crystal	space group	functional	result
Ca2Ir4GaGe3	P-4m2	DFT (r2SCAN)	CIELAB lightness L* 78; CIELAB a* (+ red, − green) 4; b* (CIELAB color) 0.00; CIE 1976 a,b chroma 4
CoAl3O6	R3	r²SCAN+U	15 component of the elastic stiffness tensor in Voigt notation -18.0 GPa
C10H8N2O2	C2/c	r²SCAN+rVV10	nearest-neighbour bond length d(C–H) 1.08 Å; nearest-neighbour bond length d(O–N) 1.29 Å; nearest-neighbour bond length d(C–N) 1.36 Å
Sc3HfCo8	R3m	DFT (r2SCAN)	Sc-3d N(EF) per eV per Sc atom 0.47; Hf-5d N(EF) per eV per Hf atom 0.65; Co-3d N(EF) per eV per Co atom 0.98
Rh2ZnIn	P4/mmm	DFT (r2SCAN)	Rh 4d orbital occupancy per atom 8.6; occupied Rh 4d band center relative to the Fermi level -2.12 eV; Zn 3d orbital occupancy per atom 10; occupied Zn 3d band center relative to the Fermi level -6.88 eV; In 5s orbital occupancy per atom 1.0; occupied In 5s band center relative to the Fermi level -6.66 eV
C10H16N6O4S	P-1	r²SCAN+rVV10	effective mass of electrons 15.00 m_e
Zr3TiSn2	Ibam	DFT (r2SCAN)	nearest-neighbour Ti–Ti distance 2.89 Å; nearest-neighbour Zr–Zr distance 2.89 Å; nearest-neighbour bond length d(Ti–Sn) 2.93 Å; nearest-neighbour bond length d(Zr–Sn) 2.95 Å
Er4Ni2InGe4	C2/m	DFT (r2SCAN)	Vzz at the Ni nucleus -2.61 ×10²¹ V/m²; EFG asymmetry (Ni) 0.54; Ni quadrupolar coupling constant CQ (absolute value) 10.2 MHz; highest zero-field quadrupole resonance frequency of the Ni nuclei 5.36 MHz; Vzz at the In nucleus -7.55 ×10²¹ V/m²; EFG asymmetry (In) 0.46
Y2NiRuAl	Imm2	DFT (r2SCAN)	Im ε_inter at ħω = 0.5 eV 70; Im ε_inter at ħω = 0.75 eV 46; Im ε_inter at ħω = 1 eV 27; Im ε_inter at ħω = 1.25 eV 23; Im ε_inter at ħω = 1.5 eV 21; Im ε_inter at ħω = 2 eV 19
Sr2MgIn8	P4/mmm	DFT (r2SCAN)	E_form -0.30 eV/atom
La2PTe	R3m	r²SCAN+rVV10	Drude plasma frequency 2.65 eV; root-mean-square Fermi velocity 3.39 ×10⁵ m/s; product of resistivity and mean free path 25.9 ×10⁻¹⁶ Ω m²; minimum plasma energy ħω_p 1.18 eV; largest principal value of ωp 3.14 eV; ρλ product along the best axis 18.8 ×10⁻¹⁶ Ω m²
C16H32N2O9	C2	r²SCAN+rVV10 shifted to the HSE06 gap	refractive index for 589 nm light polarised at an angle of 15° to the a-axis 1.63; b-axis refractive index at 589 nm 1.64; index of refraction at 589 nm for light polarized 11° from the c-axis 1.65
Ti2IrZn5	Pbam	DFT (r2SCAN)	Ti 3d orbital occupancy per atom 3.3; occupied Ti 3d band center relative to the Fermi level -1.90 eV; Ir 5d orbital occupancy per atom 8.2; occupied Ir 5d band center relative to the Fermi level -3.40 eV; Zn 3d orbital occupancy per atom 10; occupied Zn 3d band center relative to the Fermi level -7.51 eV
MnGeO	Imm2	DFT (r2SCAN)	bulk resistivity times mean free path along the axis where the product is largest 149 ×10⁻¹⁶ Ω m²
Ag3(AsF6)F2	C222	r²SCAN+rVV10 shifted to the HSE06 gap	threshold energy for direct absorption of 1 per micrometer 3.32 eV; theoretical absorption onset energy minus bandgap 0.20 eV; threshold energy for direct absorption of 10 per micrometer 5.46 eV; linear absorption coefficient (direct transitions, 589 nm) 0.00 per μm; ideal solar conversion efficiency of a 0.5 micron thick PV cell without phonon-assisted absorption 2.2 %
Ni2InTaO6	R3	r²SCAN+U	Bader volume averaged over Ni sites 9.0 Å³; Bader volume averaged over In sites 11.5 Å³; Bader volume averaged over Ta sites 9.1 Å³; Bader volume averaged over O sites 12.1 Å³